Calculated properties

| Formula | Symmetry | Case | Method | Result |
|---|---|---|---|---|
| wurtzite aluminum nitride | P6₃mc, No. 186 | Ti on the Al site adjacent to Ge on the Al site, charge -1, spin 1/2, about Cs symmetry | HSE06 | summed spin population Σρ(Al) 0.04 electrons; summed spin population Σρ(Ge) 0.03 electrons; summed spin population Σρ(N) 0.08 electrons; summed spin population Σρ(Ti) 0.85 electrons |
| α-Al2O3 | R-3c | Y on Al's site next to interstitial O, charge +2, spin 1, about C1 symmetry | r2SCAN on HSE06 geometries | summed spin population Σρ(Al) -0.01 electrons; summed spin population Σρ(O) 2.00 electrons; summed spin population Σρ(Y) 0.01 electrons |